DFT-r2SCAN gives Pb$_{4}$Au$_{3}$CoY$_{4}$ (P$\bar{4}$3m) a crystal density of 9.94 g/cm³, an energy above the convex hull of competing phases of 44 meV per atom, a cohesive energy E$_{c}$ of 4.25 eV/atom and a density of states at the Fermi level of 0.17 per eV per atom. DFT-r2SCAN gives the (110) surface of Al$_{4}$InP$_{5}$ (Cmc2$_{1}$) a surface energy of 0.87 J m-2.